crystal & space group & system & method & remark & result & observed \\
\hline
strontium uranate & No. 166 & substitutional S on the O site (10-fold site), with 2.08% sulfur & LDA+SOC & - & computed width of the largest electronic gap close to E_F 1.471 eV; computed electronic gap between occupied and empty levels 1.471 eV & - \\
tin(IV) sulfide & No. 166 & substitutional Y on the Sn site (site 1 of 2), 1 in every 12 substituted & HSE06 & - & computed width of the largest electronic gap close to E_F 1.955 eV; computed electronic gap between occupied and empty levels 0.000 eV & undoped SnS2 (P-3m1): band gap 2.17 eV \\
NbCs3O8 & No. 121 & neutral F interstitial, supercell of 24 atoms & GAM & - & computed width of the largest electronic gap close to E_F 2.268 eV; computed electronic gap between occupied and empty levels 0.587 eV & - \\
silicon diselenide & No. 14 & substitutional Re on the Si site (site 2 of 2), 1 in every 8 substituted & HISS & - & computed width of the largest electronic gap close to E_F 1.690 eV; computed electronic gap between occupied and empty levels 1.690 eV; M_tot per cell 1 Bohr magnetons; maximum spin magnetic moment on a single atom 0.650 Bohr magnetons & undoped SiSe2 (phase not stated): band gap 2.4 eV \\
cubic zinc(II) sulfide & - & substitutional Co on the Zn site, 1 in every 27 substituted & HSE06 & doubtful: the step to a band edge, which was taken from another method's bands, may not hold here & computed width of the largest electronic gap close to E_F 3.207 eV; computed electronic gap between occupied and empty levels 3.207 eV & undoped ZnS (β, F-43m): band gap 3.54 eV (300 K) \\
tavorite-type FeLiSO4F & - & neutral Fe monovacancy (site 1 of 2), supercell of 32 atoms & HISS & doubtful & computed width of the largest electronic gap close to E_F 1.789 eV & - \\
CuLi4Br5 & No. 160 & substitutional Se on the Br site (site 3 of 5), 1 in every 15 substituted & HSE06 & - & computed width of the largest electronic gap close to E_F 3.242 eV; computed electronic gap between occupied and empty levels 0.000 eV & - \\
InAlN2 & Pm & Si substituting for N (site 3 of 8), 1 in 16 & r2SCAN & - & computed width of the largest electronic gap close to E_F 0.207 eV; computed electronic gap between occupied and empty levels 0.000 eV & Al0.5In0.5N (alloy, wurtzite, P63mc): optical gap 2.56 eV (film, sputtered on sapphire, degenerate n-type 10^20-10^21 cm-3, Burstein-Moss shifted) \\
chalcopyrite zinc silicon phosphide & No. 122 & - & evGW0@r2SCAN & - & computed width of the largest electronic gap close to E_F 2.054 eV; computed electronic gap between occupied and empty levels 2.054 eV & band gap 2.07 eV (chalcopyrite, pseudodirect) \\
SnGeO4 & No. 65 & substitutional Al on the Sn site, with 12.5% aluminum & HSE06 & doubtful: the cells may be in different spin or electronic states, so their differences needn't come from the stated change & computed width of the largest electronic gap close to E_F 3.071 eV & - \\
ZnCd3S4 & No. 6 & - & r2SCAN+D4 & - & computed width of the largest electronic gap close to E_F 1.663 eV; computed electronic gap between occupied and empty levels 1.663 eV & - \\
HgNaCsTe2 & No. 12 & neutral Na monovacancy, supercell of 30 atoms & HISS & - & computed width of the largest electronic gap close to E_F 2.137 eV; M_tot per cell 1 Bohr magnetons; maximum spin magnetic moment on a single atom 0.261 Bohr magnetons & - \\
InSb & P3m1 & As substituting for In, 1 in 18 & r2SCANh & - & computed width of the largest electronic gap close to E_F 0.530 eV; computed electronic gap between occupied and empty levels 0.530 eV; M_tot per cell 0.000 Bohr magnetons; maximum spin magnetic moment on a single atom 0.000 Bohr magnetons & undoped InSb (cubic, F-43m): band gap 0.18 eV (300 K) \\
beryllium diphosphide & No. 15 & substitutional Li on the P site (site 4 of 5), 1 in every 32 substituted & PBEsol & - & computed width of the largest electronic gap close to E_F 0.316 eV; computed electronic gap between occupied and empty levels 0.316 eV & - \\
Y4S3O4 & Amm2 & - & HSE06 & - & computed width of the largest electronic gap close to E_F 3.078 eV; computed electronic gap between occupied and empty levels 3.078 eV & - \\
Sn3Pb4Se2Te5 & No. 8 & - & HSE06 & - & computed width of the largest electronic gap close to E_F 0.621 eV; computed electronic gap between occupied and empty levels 0.621 eV & - \\